Calculated properties

CuTiSiH (space group P4/nmm) by r2SCAN -> atomic volume 10.6 Å3/atom